DFT results

low-density amorphous InGaZnO4 (5.24 g/cm³), Zn atom (bonded to 4 O; 3.53 Å from the defect) at an O vacancy holding two H (charge 0; as two H on metals; the missing O was bonded to 2 In and 2 Zn; nearest metals In at 1.9 Å, In at 2.2 Å, Zn at 2.3 Å, Zn at 2.3 Å and Ga at 3.4 Å) | r2SCAN (remark: such values missed their lab check; a learned potential made the glass) | quadrupole coupling C_Q of ⁶⁷Zn -37.9 MHz | field-gradient asymmetry η 0.36
(2,4-dimethylpentadienyl)(ethylcyclopentadienyl)ruthenium adsorbed on Si(100)-(2×1), with one OH and one H on each dimer, and every OH on the same side of the row, non-dissociative adsorption, θ = 0.85 nm⁻² | HSE06-D3//r²SCAN+rVV10 (remark: not checked against measurements) | adsorption energy (negative if bound) -0.97 eV
amorphous SiO2 dried to 1.4 free OH per nm², with strained Si atoms exposed, (tert-butyl)phosphine adsorbed, lateral cell area: 1.45 nm² | HSE06-D3(BJ)//r²SCAN+rVV10 (remark: not checked against measurements; one patch of a glass that a learned potential made; the slab has a lower form) | molecular adsorption energy (negative if bound) -1.37 eV
pristine ruthenium (0001) substrate, surface Ru atom (bonded to 9 Ru, and to O of the adsorbate; 0.1 Å above the adsorbate-free surface's top heavy atom; one of 3 alike) beside the adsorbed product of the step OMe* → O* + CH3* (earlier: OMe is adsorbed alone), surface coverage 0.99 nm⁻² | r²SCAN ΔSCF on r²SCAN+rVV10 geometries (remark: the product may have lower forms) | core-level Ru 3d5/2 binding energy (from the Fermi level, calibrated to one measured line) 279.98 eV | core-level Ru 3d5/2 binding-energy shift (relative to the substrate's own line) -0.01 eV | initial-state part of the Ru 3d5/2 shift (relative to the substrate's own line) 0.06 eV | final-state (screening) part of the Ru 3d5/2 shift (relative to the substrate's own line) -0.07 eV